First-principles data

| Formula | Symmetry | System | Theory | Remark | Result | observed |
|---|---|---|---|---|---|---|
| TaNb₂ | Fd-3m | - | PET-OMAD-S (machine-learned potential) | - | formation energy 0.16 eV/atom | - |
| MgGa2SiN4 | I-42m | -1.5% biaxial strain in the (001) plane | DFT (PBEsol) | - | lowest optical phonon at the zone centre (negative if imaginary) 207.4 cm⁻¹; mean lattice thermal conductivity at 300 K 83.87 W/(m K); lattice thermal conductivity across the c axis at 300 K 86.35 W/(m K); lattice thermal conductivity along the c axis at 300 K 78.90 W/(m K); mean lattice thermal conductivity at 300 K with a single isotope of each element 89.57 W/(m K) | - |
| SrCaSeTe | R3m | - | PET-OMat-S+D3(BJ) (machine-learned potential) | without LO-TO splitting | highest zone-center phonon 210 cm-1 | - |
| ScNiCoIn | F-43m | in the ScIrCoIn lattice | DFT (PBEsol) | - | magnetic moment 0.23 μB/atom | - |
| ZrTeH2 | R-3m | - | r2SCAN+rVV10 | - | density 6.140 g/cm³; mean distance to the nearest neighbour 2.293 Å; lattice constant a 3.605 Å; lattice constant c 31.84 Å; mean distance from the Zr site to its 7 nearest neighbours 2.172 Å | - |
| Al4BAs5 | R3m | - | LAK | - | hole mass (harmonic mean over directions) 0.253 m_e | - |
| TiNiCuAl | F-43m | - | DFT-LDA | without LO-TO splitting | highest zone-center phonon 320 cm-1 | - |
| BaScCuSe₃ | Cmcm | - | HSE06 hybrid DFT | - | theoretical band gap 1.46 eV | - |
| FrLiZnTeSe | C222₁ | - | r2SCAN+SOC | - | theoretical band gap 1.86 eV | - |
| β-MoB | Cmcm | -0.5% biaxial strain in the (010) plane | OFR2 | - | density of states within about 0.2 eV of the Fermi level 0.445 states/eV per atom; mean Fermi velocity 5.900 10⁵ m/s; energy relative to the unstrained cell 0.956 meV/atom; mean in-plane stress, positive in tension -2.924 GPa | - |
| HfPtAg2 | I4/mmm | - | MACE-MPA-0 (machine-learned potential) | - | elastic constant C44 60.32 GPa; Poisson's ratio (Hill average) 0.348; longitudinal speed of sound in a polycrystal 3.980 km/s; transverse speed of sound in a polycrystal 1.921 km/s; elastic Debye temperature 248.0 K | - |
| Sr₄SbBiO | I4mm | - | HSE06 hybrid DFT | - | volume 31.3 Å³/atom | - |
| Cd3HgSb4As2P2 | Cm | - | MACE-MPA-0 (machine-learned potential) | - | bulk modulus 20 GPa | - |
| Co₈RhPt | P4/m | - | PET-OMat-S (machine-learned potential) | - | formation energy 0.00 eV/atom | - |
| Pb₂Nb₂O₇ | C2/m | - | DFT (PBEsol) | - | static dielectric constant 28.1 | Pb2Nb2O7 (distorted fluorite, rhombohedral): static permittivity 110 (ceramic, 298 K) |
| Zn₄SnSiO₈ | I-4 | - | DFT (PBEsol) | - | static dielectric constant 12.7 | - |
| ScPtSn | F-43m | - | DFT (PBEsol) | - | elastic constant C44 40.92 GPa; Poisson's ratio (Hill average) 0.342; longitudinal speed of sound in a polycrystal 4.340 km/s; transverse speed of sound in a polycrystal 2.127 km/s; elastic Debye temperature 256.8 K | - |
| W4SeTe7 | Cm | - | r2SCAN+rVV10 | doubtful | hole mass (harmonic mean over directions) 1.254 m_e | - |
| ZrTiCl₄F₂ | I4/mmm | - | DFT (PBEsol) | - | magnetic moment 0.22 μB/atom | - |
| MgZr₃ | Cmcm | - | optB88-vdW | - | density of states within about 0.2 eV of the Fermi level 1.199 states/eV per atom | - |
| AuAgIn | F-43m | - | PET-OMat-S (machine-learned potential) | without LO-TO splitting | highest zone-center phonon 123 cm-1 | - |
| HfRh₂Ni | P4/mmm | - | DFT (PBEsol) | - | volume 14.1 Å³/atom | - |
| Li₃VS₂Se₂ | Cmm2 | - | vdW-DF2 | doubtful | hole mass (harmonic mean over directions) 1.626 m_e | - |
| Pt₂B | Pnnm | - | AM05 | doubtful: it includes the strain energy of another functional's geometry | formation energy -0.25 eV/atom | - |
| LiBaSb | P63/mmc | - | SOGGA11-X | - | theoretical band gap 2.62 eV | - |
| LuScIn₄S₈ | C2/m | -2% biaxial strain parallel to (010) | r2SCAN meta-GGA | - | lattice constant a 13.29 Å; lattice constant b 7.922 Å; lattice constant c 7.639 Å; density 4.715 g/cm³; mean distance to the nearest neighbour 2.572 Å; shortest distance from S to its first shell of neighbours 2.527 Å | - |
| Heusler Co₂FeSi | - | -1.2% axial strain in the [001] direction | DFT-LDA | - | magnetic moment 1.17 μB/atom | unstrained Co2FeSi (full Heusler, Fm-3m): saturation moment per atom 1.48 μB |
| MoCr₇ | I4/mmm | -1% biaxial strain parallel to (001) | HSE06 hybrid DFT | - | density of states within about 0.2 eV of the Fermi level 0.361 states/eV per atom; energy relative to the unstrained cell 4.979 meV/atom; mean in-plane stress, positive in tension -6.761 GPa | - |
| Na₃H₂At | I4/mmm | +2% biaxial strain parallel to (001) | r2SCAN meta-GGA | - | energy relative to the unstrained cell 2.807 meV/atom; mean in-plane stress, positive in tension 1.010 GPa | - |
| Ti₃C₂N | P-3m1 | - | GFN1-xTB (tight binding) | - | lowest optical phonon at the zone centre (negative if imaginary) 141.7 cm⁻¹ | - |
| MgCdZn2O4 | Pmm2 | - | DFT (PBEsol) | doubtful | hole mass (harmonic mean over directions) 0.536 m_e | - |
| Ca₄Pd₄ZnHg | C2/m | - | HSEsol+SOC | - | volume 21.5 Å³/atom | - |